Computed values

Task: estimate the ωB97M-V/SMD//B3LYP-D4 with no outer waters result for [InF2(OH)(H2O)3] in aqueous solution (octahedral, singlet).
Answer: Wiberg index for the indium–fluorine bond 0.43, In–OH Wiberg bond index 0.56, smallest Wiberg bond order among the In–OH2 bonds 0.23 and maximum In–OH₂ Wiberg bond index 0.25